Computed values

- AlNbCSi (space group R3m): SevenNet-l3i5 (machine-learned potential) (remark: doubtful: it relaxed to a cell whose proportions differ from the given one's by over 8%) lowest ω<sub>opt</sub>(Γ) (< 0 if imaginary) 146.7 cm^-1